CoSi2 (space group Fm-3m), decohesion at a (111) layer of tin atoms substituting for silicon, fluorite-type structure, 2.05 Sn per nm² or 1 per 4 primitive cells of the plane, neutral cell, cut between atomic planes 1.53 Å apart, with Si outermost on both sides, with Sn on the relaxed surface after cleaving
functional: r²SCAN
QTAIM atomic charge q(Sn): 0.45 e
nearest Sn–Co separation: 2.545 Å
height of tin relative to the outermost substrate atom: 0.67 Å

bare C54-TiSi2(001), Sn atom (in Cl2Sn; bonded to 2 Cl, and to 2 Si and 2 Ti of the surface) of reacted SnCl4 (split into Cl2Sn (on Si and Ti) and 2 × Cl (on Ti)), coverage 0.64 per nm²
functional: r²SCAN on r²SCAN+rVV10 geometries
remark: the thin slab distorts; the surface is metastable, as it has a lower form; other products may be lower
Bader charge on Sn in the ground state: 0.69 e
q_Bader(Sn) with the core hole (hole charge included): 0.53 e
screening electrons gained by the adsorbate with the core hole (Bader count, which overstates charge transfer): 1.14

AlN (space group F-43m), Sn_Al at the ISF on the (111) plane, charge +1
functional: r²SCAN (VASP)
Bader charge of Sn at the site nearest the fault plane: 2.0 e
minimum Sn–N separation for the site nearest the fault plane: 2.031 Å
distance of the Sn atom from its nominal position when occupying the site nearest the fault plane: 0.00 Å
Bader charge of Sn far from the fault: 2.0 e
shortest Sn–N bond length far from the fault: 2.036 Å
off-center displacement of Sn far from the fault: 0.01 Å

ZrB2 (space group P6/mmm), Sn diffusion by exchange with a vacancy, on Zr's site, paired with a vacancy of Zr
functional: r²SCAN
Bader charge of Sn in the lowest-energy configuration: 1.08 e
Sn magnetic moment in the lowest-energy configuration: 0 μ_B
relaxation volume in the lowest-energy state: -1.9 Å3
nearest tin-boron separation in the lowest-energy state: 2.45 Å
nearest tin-zirconium separation in the lowest-energy state: 3.00 Å